Calculated properties

* SrGa2Sn4 [Cmmm]: DFT (r2SCAN) nearest-neighbour Ga–Ga distance 2.53 Å, NN Ga–Sn separation 2.90 Å, NN Sr–Ga separation 3.40 Å
* rhombohedral Bi₂ZnPdO₆ (bismuth zinc palladium oxide) [R3, rhombohedral]: DFT (r2SCAN) NN Pd–O separation 2.01 Å, NN Zn–O separation 2.01 Å, NN Bi–O separation 2.31 Å
* triclinic Cu₂CoMn₃(PO₄)₆ [P1, triclinic]: r²SCAN+U NN P–O separation 1.49 Å, NN Mn–O separation 1.83 Å, NN Co–O separation 1.86 Å, NN Cu–O separation 1.98 Å
* hexagonal Sc₄GaAlN₂ (scandium gallium aluminum nitride) [P6̄m2, hexagonal]: DFT (r2SCAN) NN Sc–N separation 2.23 Å, NN Sc–Ga separation 2.93 Å, NN Sc–Al separation 3.02 Å
* monoclinic Bi₂O₂(C₄O₄) [C2/m, monoclinic]: r²SCAN+rVV10 NN C–O separation 1.25 Å, NN Bi–O separation 2.12 Å
* tetragonal Ir-Al compound Ir₄Al [I4/m, tetragonal]: DFT (r2SCAN) nearest-neighbour Ir–Ir distance 2.67 Å, NN Ir–Al separation 2.68 Å
* trigonal Pt-Ag-Zn compound Pt₆AgZn₁₀ [P3̄1m, trigonal]: DFT (r2SCAN) NN Pt–Zn separation 2.57 Å, nearest-neighbour Zn–Zn distance 2.60 Å, NN Ag–Zn separation 2.74 Å
* monoclinic Sc₆C₂NSe₃ [C2/m, monoclinic]: DFT (r2SCAN) NN Sc–C separation 2.34 Å, NN Sc–N separation 2.34 Å, NN Sc–Se separation 2.73 Å